formula	space group	method	elastic stiffness c33 [GPa]	elastic stiffness c44 [GPa]	polycrystalline Poisson's ratio ν (Hill average)	longitudinal wave speed cL in a polycrystal [km s⁻¹]	S-wave velocity of the polycrystalline material [km s⁻¹]	Debye temperature ΘD from the average sound velocity [K]
Zn2SeTe	#160	PBE	93.93	20.22	0.307	3.856	2.036	226.3